DFT results

We ran HSE06 on r²SCAN geometries on Ir_i in amorphous WO3 (charge +1, Fermi level at the gap centre, ⟨lowest-energy site⟩ averaged over the simulation cells) (remark: not checked against measurements; a learned potential made the glass; charge or spin leaves the guest in some cells; an electronic state is unsure) and found that its solution energy (against a free Ir atom) is -6.09 eV.
We ran RPBE//rev-vdW-DF2 on atomic Cl adsorbed on Si-terminated TaSi2(10-12) precovered with 15.7 F per nm² (1.53 nm² cell) (remark: the same calculation in rev-vdW-DF2 missed its lab check on clean surfaces; the surface itself rearranges; the layer rearranges into a lower form than its reference; the search may have missed a lower arrangement of the layer; may include a further rebuilding of the surface) and found that its adsorption energy (negative if bound) is -1.88 eV and its change in adsorption energy from the clean surface (positive if weaker) is 1.23 eV.
We ran r²SCAN+rVV10 on a 5-atom Pd cluster on θ-TaN(0001), with a full layer of NH in the places of the next N (lowest form found, unreacted with the surface) (remark: this method missed its lab check; the program warned about an electronic state; the slab's magnetism may be an artefact; this method wrongly makes the bulk metal magnetic; an idealized termination) and found that its energy per atom relative to the bulk metal is 1.97 eV.
When F on N's site in wurtzite GaN in P63mc (charge 0, C1 symmetry, local vibrational mode: the only one, in a phonon gap) is calculated with HSE06 at r²SCAN's lattice (remark: its lab check passed, but had no case like this), the harmonic wavenumber is 418 cm-1.